Compound; Symmetry; System; Theory; Remark; Result
BaZn2As2; P-3m1; +2% biaxial strain in the (0001) plane, other dimensions held; TPSSh; -; "energy at which optical absorption first reaches 10 per micrometre 1.927 eV; R(589 nm) 39.53 %; refractive index at 589 nm 4.249; optical extinction coefficient at a wavelength of 589 nm 0.747; refractive index at 193 nm 1.358; optical extinction coefficient at a wavelength of 193 nm 2.378"
C16H12N8Se2; P-1, triclinic; -; HSE06+D3; -; calculated bandgap energy 2.84 eV
TiNbBi; P4/nmm; -; HISS; without LO-TO splitting; highest Γ-point phonon frequency 286 cm⁻¹
Hf3Co2Ag3; P-62m, hexagonal; -; r2SCAN; -; calculated bandgap energy 0.00 eV
pyrochlore Y2Mo2O7; -; -0.8% uniaxial strain along [001]; HSE06; -; calculated bandgap energy 0.00 eV
MgPbSSe; R3m, rhombohedral; -; PET-OMAD-S (machine-learned potential); -; E_form -0.92 eV per atom
Zr6GaP2; P-62m, hexagonal; +1.5% biaxial strain in the (0001) plane; PET-OMat-S (machine-learned potential); -; mean atomic volume 19.6 Å^3/atom
Ag2CuSn2; I4mm, tetragonal; -; vdW-DF3-opt1; -; E_form 0.06 eV per atom